crystal; space group; method; calculated band gap [eV]
Na2CsAs; R3m; HSE06; 0.45